First-principles data

hydroxylated bixbyite In2O3(111), with 3.4 bridging OH per nm², reaction O-InCl2* + H2O → O-InCl(OH)* + HCl (co-reactant's ligand exchange; following O-H* + InCl3 → O-InCl2* + HCl; the grafted In is bonded to one O and one OH of the surface), 1.78 nm² cell; r2SCAN+rVV10 (remark: the saddle may be that of another motion); d(H–Cl) at the TS (bond formed) 1.29 angstrom; d(In–O) at the TS (bond formed) 2.04 angstrom; TS bond length of the O–H bond that is cleaved 2.57 angstrom; TS bond length of the In–Cl bond that is cleaved 4.20 angstrom; lower limit of the transition-state imaginary frequency 292 cm^-1
(110) surface of GaP, otherwise clean, reaction H2(g) + Cl* → H* + HCl(g) (exchange with a surface group; the molecule's H atom bonds to the surface group's Cl atom, and the rest of the molecule stays on the surface) at a surface Ga atom, hydrogen attached to an adjacent phosphorus atom, in-plane cell area 1.25 nm²; r2SCAN+rVV10 (remark: the saddle covers only part of the step); TS bond length of the new H-Cl bond 3.55 angstrom; H-H distance at the transition state (a bond that the reaction breaks) 0.75 Å; TS bond length of the scissile Ga-Cl bond 2.62 angstrom